{"compound": "trigonal FeCuSbAs", "space_group": "#156", "method": "GGA-PBE", "D(E) averaged from about 0.2 eV below to about 0.2 eV above EF [states/eV per atom]": 0.751, "⟨vF⟩ [10⁵ m/s]": 3.065}